Computed values

1. decomposition of surface-bound CH$_{3}$CCH to surface-bound CH$_{3}$CC and hydrogen adatom on Cu(111): rev-vdW-DF2 (remark: not checked against measurements) Δ$_{r}$E for separately adsorbed species 0.48 eV
2. amorphous Nb2O5, reaction Nb-O + H2O → Nb-OH + H-O of one molecule with one Nb-O bond, lowest found in a search over such bonds: rev-vdW-DF2 on r2SCAN+rVV10 geometries (remark: the same calculation in r2SCAN+rVV10 missed its lab check on reaction energies; a learned potential made the glass; the search is unsure in glasses with a metal; the attacked bond doesn't fully break) Δ$_{r}$E relative to the infinitely separated molecule and glass, negative if exoergic -1.11 eV
3. Mo(CH$_{2}$CHCHCH$_{2}$)* → Mo* + CH$_{2}$CHCHCH$_{2}$* on the Mo(110) surface: rev-vdW-DF2 (remark: this method puts whole depositions too far uphill) Δ$_{r}$E for separately adsorbed species 0.05 eV
4. Cu native-oxide surrogate, Cu$_{2}$O(100) with 5.6 bridging OH per square nanometer, reaction Mo(cht)(CO)3 → Mo(cht)(CO)2* + CO (Mo(cht)(CO)3 = tricarbonyl(cycloheptatriene)molybdenum), 1.43 nm² cell: HSE06-D3(BJ)//r2SCAN+rVV10 (remark: not checked against measurements) reaction energy before product desorption, relative to the separated reactants -0.08 eV, reaction energy from the separated reactants to the separated products 0.07 eV, energy cost of desorbing the volatile by-product 0.15 eV
5. Rh(C$_{2}$H$_{4}$)$_{2}$(a) → Rh(C$_{2}$H$_{4}$)(a) + C$_{2}$H$_{4}$(a) on the rhodium (111) surface: rev-vdW-DF2 (remark: this method puts whole depositions too far uphill) Δ$_{r}$E for separately adsorbed species -0.11 eV
6. the reaction CH3C(CH3)O* + O* → CH3C(CH2)O* + OH* on Ru(0001): r2SCAN+rVV10//rev-vdW-DF2 (remark: not checked against measurements) Δ$_{r}$E for separately adsorbed species 0.06 eV
7. surface step CH$_{2}$CHC(O)CHCCC* + O* → CH$_{2}$CC(O)CHCCC* + OH* on the (211) face of iridium: r2SCAN+rVV10//rev-vdW-DF2 (remark: not checked against measurements) Δ$_{r}$E for separately adsorbed species 0.43 eV
8. amorphous SiO2 of low density, reaction Si-O + H2O → Si-OH + H-O of one molecule with one Si-O bond, at one 1.63 Å bond picked as typical, with the attacked Si bonded to 4 O, and the leaving O to 2 Si at an angle of 127° to the bond: r2SCAN on r2SCAN+rVV10 geometries (remark: the same calculation in r2SCAN+rVV10 missed its lab check on reaction energies; the glass is a bond-switching model; other bonds change too) Δ$_{r}$E relative to the infinitely separated molecule and glass, negative if exoergic 0.51 eV